First-principles data

We ran DFT (r2SCAN) on a Sn–S defect pair (SnHf–SO) in monoclinic HfO2 (remark: a level of S_O–Sn_Hf may be missing) and found that its metastable (5+/4+) defect level above the top of the valence band is -0.35 eV, its metastable (4+/3+) defect level above the top of the valence band is 1.19 eV, its metastable (3+/2+) defect level above the top of the valence band is 0.28 eV, its metastable (2+/+) defect level above the top of the valence band is 1.47 eV, its metastable (+/0) defect level above the top of the valence band is 0.57 eV and its metastable acceptor ionization energy (0/-) is 4.10 eV.